Simulation summary

Compound & System & Theory & Remark & +1/0 trap level above the Si$_{0.75}$Ge$_{0.25}$ valence band edge [eV] & +1/-1 trap level above the Si$_{0.75}$Ge$_{0.25}$ valence band edge [eV] & 0/-1 trap level above the Si$_{0.75}$Ge$_{0.25}$ valence band edge [eV] \\
\hline
Si dangling bond (backed by two O and one Si) with added S near the interface of SiO2 on Si0.75Ge0.25(110) strained to Si & 1.4 Å into the amorphous SiO2 from interface 1 & r2SCAN & one site in one model; one charge is only metastable; a lower structure may be missing; the passivant also bonds to other atoms; the same calculation in HSE06 missed its lab check & -0.19 & -0.38 & -0.56 \\